Calculated properties

formula & symmetry & case & experimental value & functional & result \\
\hline
tetragonal palladium monoxide & P4_2/mmc, no. 131 & uniaxial [001] strain of +3% & - & LAK & strain energy Es 6.703 meV/atom; uniaxial stress (tension positive) 5.661 GPa \\
monoclinic Ag2YLaTe4 & P2_1, no. 4 & - & - & DFT-LDA & ΔEf -0.93 eV atom⁻¹ \\
tetragonal vanadium digermanide (VGe2) & I4/mmm, no. 139 & - & - & HISS+SOC & N(E) within ~0.2 eV of EF 0.293 states/eV per atom; mean carrier speed at the Fermi energy 6.958 10⁵ m/s \\
SnS2 & R-3m & +1.6% biaxial strain in the (0001) plane & unstrained SnS2 (CdI2 type, P-3m1): smallest direct gap 2.88 eV (single crystal, forbidden direct transitions, optical absorption) & LDA (VWN) & calculated direct band gap 1.298 eV \\